Computed values

Ti_6 on single-layer WS2, most stable cluster geometry obtained, surface reaction not included / r2SCAN+rVV10 (remark: this method missed its lab check; the intact adatom is only metastable; rests on an intact structure that is metastable against reacting with the surface) / binding energy per atom against isolated adatoms (positive if bound) 1.42 eV / energy to detach one atom as an isolated adatom 1.89 eV
3-atom tin cluster supported on the bare (10-10) surface of wurtzite ZnO, most stable cluster geometry obtained, surface reaction not included / PBEsol (remark: the same calculation in r2SCAN+rVV10 missed its lab check; rests on an intact structure that is metastable against reacting with the surface) / binding energy per atom against isolated adatoms (positive if bound) 0.78 eV / energy to detach one atom as an isolated adatom 1.42 eV
a 5-atom Re cluster on bare TaC(100), lowest form found, unreacted with the surface / r2SCAN+rVV10 (remark: this method missed its lab check) / binding energy per atom against isolated adatoms (positive if bound) 1.95 eV / energy to detach one atom as an isolated adatom 2.28 eV / energy per atom relative to the bulk metal 1.69 eV / binding energy per atom against free atoms (positive if bound) 6.27 eV / energy to split into adsorbed clusters of 3 and 2 atoms 3.64 eV
supported Bi_4 cluster on 1L PtSe2 (1T polytype), most stable cluster geometry obtained, surface reaction not included / HSE06+D3(BJ)//r2SCAN+rVV10 (remark: the same calculation in r2SCAN+rVV10 missed its lab check) / binding energy per atom against isolated adatoms (positive if bound) 1.56 eV / binding energy per atom against free atoms (positive if bound) 2.41 eV / energy to split into adsorbed clusters of 2 and 2 atoms 2.72 eV